Simulation summary

Formula; System; Functional; Remark; Result
amorphous In-Ga-Zn oxide (In:Ga:Zn = 10:1:1); "O atom (of those within 4 Å) whose 1s level changes most at an O vacancy holding one H (charge -1; with two electrons trapped on metals)"; r2SCAN meta-GGA; "such values missed their lab check; a learned potential made the glass; most sites may ionize in a larger cell; some sites aren't minima in HSE06; some sites include a lasting rearrangement of the glass; most sites are probably less stable than at charge +1"; "site-averaged ¹⁷O quadrupolar coupling magnitude abs(C_Q) over 4 sites bonded to 3 In 4.60 MHz; mean magnitude of the ¹⁷O quadrupolar coupling constant C_Q over the 3 sites coordinated by 3 In and 1 Zn 2.12 MHz; site-averaged ¹⁷O quadrupolar coupling magnitude abs(C_Q) over 3 sites bonded to 4 In 2.63 MHz"
amorphous Ga-Zn-O with Ga:Zn = 1:2; hydroxyl's O at interstitial H (charge +1); LAK on r2SCAN geometries; "such values missed their lab check; a learned potential made the glass; most sites include a lasting rearrangement of the glass"; "¹⁷O C_Q magnitude (mean of 27 sites) 5.86 MHz; 27-site minimum of the magnitude of C_Q = eQV_zz/h for O-17 4.25 MHz; ¹⁷O C_Q magnitude (max of 27 sites) 7.15 MHz; 1σ width of the distribution of oxygen-17 quadrupolar coupling (C_Q) magnitudes over 27 sites 0.82 MHz; mean magnitude of the ¹⁷O quadrupolar coupling constant C_Q over the 7 sites coordinated by 1 Ga and 1 Zn 6.09 MHz; mean magnitude of the ¹⁷O quadrupolar coupling constant C_Q over the 6 sites coordinated by 1 Ga and 2 Zn 5.22 MHz"
a-In–Ga–Zn–O with cation ratio In:Ga:Zn = 2:1:1; hydroxyl's O at interstitial H (charge +1); LAK on r2SCAN geometries; "such values missed their lab check; a learned potential made the glass; some sites aren't minima in HSE06; some sites include a lasting rearrangement of the glass"; mean magnitude of the ¹⁷O quadrupolar coupling constant C_Q over the 3 sites coordinated by 1 In and 2 Zn 4.84 MHz
amorphous InGaZnO4 (cooled at 270 K/ps); "hydroxyl's O at interstitial H (charge -1; with two electrons trapped on metals)"; r2SCAN meta-GGA; "such values missed their lab check; a learned potential made the glass; some sites may ionize in a larger cell; some sites aren't minima in HSE06; most sites include a lasting rearrangement of the glass; most sites are probably less stable than at charge +1"; "mean magnitude of the ¹⁷O quadrupolar coupling constant C_Q over the 6 sites coordinated by 2 In and 1 Zn 4.78 MHz; mean magnitude of the ¹⁷O quadrupolar coupling constant C_Q over the 5 sites coordinated by 1 In and 2 Zn 5.62 MHz"
amorphous In-Ga-Zn oxide (In:Ga:Zn = 1:1:2); "hydroxyl's O at interstitial H (charge -1; with two electrons trapped on metals)"; HSE06 on r2SCAN geometries; "such values missed their lab check; a learned potential made the glass; most sites may ionize in a larger cell; some sites aren't minima in HSE06; most sites include a lasting rearrangement of the glass; most sites are probably less stable than at charge +1"; "¹⁷O C_Q magnitude (mean of 33 sites) 5.49 MHz; 33-site minimum of the magnitude of C_Q = eQV_zz/h for O-17 2.81 MHz; ¹⁷O C_Q magnitude (max of 33 sites) 7.30 MHz; 1σ width of the distribution of oxygen-17 quadrupolar coupling (C_Q) magnitudes over 33 sites 1.03 MHz; mean magnitude of the ¹⁷O quadrupolar coupling constant C_Q over the 3 sites coordinated by 1 Ga and 1 Zn 5.92 MHz; mean magnitude of the ¹⁷O quadrupolar coupling constant C_Q over the 3 sites coordinated by 2 In and 1 Ga 4.93 MHz"
amorphous In-Zn-O with In:Zn = 1:2; hydroxyl's O at an O vacancy holding two H (charge +2); LAK on r2SCAN geometries; "such values missed their lab check; a learned potential made the glass"; "¹⁷O C_Q magnitude (mean of 7 sites) 5.63 MHz; 7-site minimum of the magnitude of C_Q = eQV_zz/h for O-17 4.56 MHz; ¹⁷O C_Q magnitude (max of 7 sites) 6.88 MHz; 1σ width of the distribution of oxygen-17 quadrupolar coupling (C_Q) magnitudes over 7 sites 0.91 MHz"
amorphous In-Ga-O with In:Ga = 1:1; O atom (of those within 4 Å) whose 1s level changes most at interstitial H (charge -1); HSE06 on r2SCAN geometries; "such values missed their lab check; a learned potential made the glass; some sites include a lasting rearrangement of the glass; most sites probably have a lower form"; "¹⁷O C_Q magnitude (mean of 32 sites) 4.28 MHz; 32-site minimum of the magnitude of C_Q = eQV_zz/h for O-17 1.73 MHz; ¹⁷O C_Q magnitude (max of 32 sites) 6.09 MHz; 1σ width of the distribution of oxygen-17 quadrupolar coupling (C_Q) magnitudes over 32 sites 1.21 MHz; site-averaged ¹⁷O quadrupolar coupling magnitude abs(C_Q) over 3 sites bonded to 3 Ga 5.09 MHz; mean magnitude of the ¹⁷O quadrupolar coupling constant C_Q over the 7 sites coordinated by 2 In and 1 Ga 4.42 MHz"